First-principles data

| Crystal | Symmetry | Case | Theory | Result |
|---|---|---|---|---|
| ordered GaP₀.₂₅As₀.₅Sb₀.₂₅ | P4̄2m, No. 111 | at the lattice parameters of Al₄PAs₂Sb | DFT (r2SCAN) | mean nearest-neighbor separation 2.455 Å; average nearest-neighbor distance at the 4-coordinate Ga site 2.492 Å |
| La2AgMg | Amm2 | on the lattice of Sr2AgMg | DFT-PBEsol | mean nearest-neighbor separation 3.127 Å; average nearest-neighbor distance at the 7-coordinate La site 3.505 Å |
| Rb2LiYI6 | Fm-3m | on the lattice of Cs2LiYI6 | hybrid DFT (HSE06) | mean nearest-neighbor separation 3.255 Å; average nearest-neighbor distance at the 12-coordinate Rb site 4.255 Å |
| AgNaK₂F₆ | Fm3̄m, No. 225 | at the lattice parameters of K₂NaCuF₆ | DFT (r2SCAN) | mean nearest-neighbor separation 2.204 Å; average nearest-neighbor distance at the 6-coordinate Ag site 2.026 Å |
| Ca2ZnCd3Ga2Al2 | C2 | +2.25% shear strain between [001] and [010] | DFT (r2SCAN) | mean nearest-neighbor separation 2.716 Å; shortest Ca nearest-neighbour distance 3.213 Å; longest center-to-vertex distance in the Ca coordination polyhedron 3.775 Å |
| ordered PtAl₀.₂₅Ga₀.₇₅Ge | P4̄3m, No. 215 | ε = +2% along [001], all other strain components zero | DFT (r2SCAN) | mean nearest-neighbor separation 2.584 Å; shortest Al nearest-neighbour distance 2.559 Å; longest center-to-vertex distance in the Al coordination polyhedron 2.559 Å |
| AlTlS₂ | I4̄m2, No. 119 | at the lattice parameters of KAlS₂ | hybrid DFT (HSE06) | mean nearest-neighbor separation 2.529 Å; average nearest-neighbor distance at the 16-coordinate Tl site 3.530 Å |
| SbAlB₂P₄ | Pm, No. 6 | at the lattice parameters of GaAlB₂P₄ | DFT (r2SCAN) | mean nearest-neighbor separation 2.083 Å; average nearest-neighbor distance at the 4-coordinate Sb site 2.549 Å |